DFT results

4H-zinc selenide (P6₃mc) | r2SCAN | ordinary refractive index: 2.518 | n (E ∥ c): 2.526; vs lab value: ZnSe (F-43m): refractive index = 2.4 (mean value), refractive index = 2.4 (at 2500 nm)
GaAl₂Sb₃ (Cc) | r2SCAN | n_b: 3.383 | n for E ∥ (θ = 58° from z, φ = 180° from x): 3.383 | n for E ∥ (θ = 32° from z, φ = 0° from x): 3.388